Simulation summary

Task: estimate the r2SCAN, from the optical spectrum result for Hf5CrSb2 [I4/mcm].
Answer: Drude plasma energy ħω_p 2.26 eV

Task: estimate the r2SCAN, from the optical spectrum result for Li2PdIn [F-43m].
Answer: Drude plasma energy ħω_p 7.39 eV

Q: What does r2SCAN, from the optical spectrum give for MnPd2 [Pnma]?
A: The Drude plasma energy ħω_p is 3.79 eV.

Q: What does r2SCAN, from the optical spectrum give for AgZn3 [P-6m2] (wavelength: 633, thickness: 10)?
A: The Drude plasma energy ħω_p is 8.24 eV.

Q: What does r2SCAN, from the optical spectrum give for Cu3Au-type TiZn3?
A: The Drude plasma energy ħω_p is 3.85 eV.

Task: estimate the r2SCAN, from the optical spectrum result for ScRhGe [Pnma].
Answer: Drude plasma energy ħω_p 2.64 eV

Q: What does r2SCAN, from the optical spectrum give for TiGeSi [Cmcm]?
A: The Drude plasma energy ħω_p is 3.05 eV.

Task: estimate the r2SCAN, from the optical spectrum result for Ti4WC5 [R-3m].
Answer: Drude plasma energy ħω_p 4.00 eV

Q: What does r2SCAN, from the optical spectrum give for TaWB [P4/mbm]?
A: The Drude plasma energy ħω_p is 4.16 eV.

Task: estimate the r2SCAN, from the optical spectrum result for HfTiIr [I4mm].
Answer: Drude plasma energy ħω_p 4.00 eV

Q: What does r2SCAN, from the optical spectrum give for Ca4Au5Ge3 [Cm]?
A: The Drude plasma energy ħω_p is 2.67 eV.

Task: estimate the r2SCAN, from the optical spectrum result for NaCl-type YTe.
Answer: Drude plasma energy ħω_p 5.82 eV

Q: What does r2SCAN, from the optical spectrum give for τ-MnAl [P4/mmm]?
A: The Drude plasma energy ħω_p is 4.11 eV.

Q: What does r2SCAN, from the optical spectrum give for W5Ge3 [I4/mcm]?
A: The Drude plasma energy ħω_p is 3.33 eV.

Q: What does r2SCAN+rVV10, from the optical spectrum give for Nb3SiC [Cmcm]?
A: The Drude plasma energy ħω_p is 3.66 eV.

Task: estimate the r2SCAN, from the optical spectrum result for Sc6Co2In [Immm].
Answer: Drude plasma energy ħω_p 1.55 eV

Task: estimate the r2SCAN, from the optical spectrum result for ZnAl5 [P-3m1].
Answer: Drude plasma energy ħω_p 10.12 eV

Q: What does PBEsol, from the optical spectrum give for SrY2O2 [I4/mmm] (wavelength: 1550, thickness: 10)?
A: The Drude plasma energy ħω_p is 2.57 eV.

Q: What does r2SCAN, from the optical spectrum give for YZr2N3 [I4/mmm]?
A: The Drude plasma energy ħω_p is 6.29 eV.

Q: What does r2SCAN, from the optical spectrum give for Ti3Mn2Rh [P4/mmm]?
A: The Drude plasma energy ħω_p is 3.93 eV.

Task: estimate the r2SCAN, from the optical spectrum result for Cu2MnTe3 [Imm2].
Answer: Drude plasma energy ħω_p 3.95 eV

Task: estimate the r2SCAN, from the optical spectrum result for D024 TiPd3 [P6_3/mmc].
Answer: Drude plasma energy ħω_p 2.36 eV

Q: What does PBEsol, from the optical spectrum give for W2AlSi3 [P4mm] (wavelength: 555, thickness: 200)?
A: The Drude plasma energy ħω_p is 3.48 eV.

Task: estimate the r2SCAN, from the optical spectrum result for HoRu3C [Pm-3m].
Answer: Drude plasma energy ħω_p 4.71 eV